Computed values

## Ti2CN (R-3m), on the lattice of Hf2CN
DFT-PBEsol results
density of states within about 0.2 eV of the Fermi level: 0.442 states/eV per atom
mean Fermi velocity: 4.712 10⁵ m/s